- hexagonal perovskite BaNiO3, As_Ni, site fraction 1/6: r²SCAN (remark: doubtful) substitution energy -1.06 eV
- Pd2Si [P31m], Ni substituting for Si (site 2 of 2), 1 in 9: PET-OMat-S (machine-learned potential) substitution energy 1.88 eV
- antiferrodistortive SrTiO3, Lu_Ti, site fraction 1/8: HSE06 (remark: doubtful: it includes the strain energy of another functional's geometry) substitution energy 3.58 eV
- Mo1 Ru3 Ti4 [No. 123], Hf_Ti (next to 8 Ru), site fraction 1/16: HSE06 substitution energy 0.27 eV
- Cu3VS4 [I-42m], Ti substituting for V, 1 in 4: SevenNet-l3i5+D3(BJ) (machine-learned potential) substitution energy -1.33 eV
- Mg1 Sc4 Se8 Y1 [No. 160], S_Se (next to 1 Mg and 3 Sc), site fraction 1/16: LDA (remark: doubtful: it includes the strain energy of another functional's geometry) substitution energy -0.57 eV
- Sc3 Se2 Te2 [No. 2], Y_Sc (next to 3 Se and 3 Te), site fraction 1/12: r2SCAN+D3(BJ) (remark: doubtful: it includes the strain energy of another functional's geometry) substitution energy -0.38 eV
- Na2MnTiS4 [P2/m], Cu substituting for Mn, 1 in 4: SevenNet-0 (machine-learned potential) substitution energy 1.05 eV
- C15 TaV2 [Fd-3m], Nb substituting for V, 1 in 16: GGA-PBEsol substitution energy 0.36 eV
- Al7 As7 In1 Sb1 [No. 8], P_As (site 1 of 7), site fraction 1/21: PET-OMAD-S (machine-learned potential) substitution energy -0.21 eV
- Ag2 Hg1 Se2 [No. 2], Zn_Ag, site fraction 1/14: PET-OMAD-S (machine-learned potential) substitution energy -0.19 eV
- Bi2 Ge1 Te4 [No. 166], Hf_Bi, site fraction 1/8: PET-OMAD-S (machine-learned potential) (remark: doubtful: it includes the strain energy of another functional's geometry) substitution energy -1.17 eV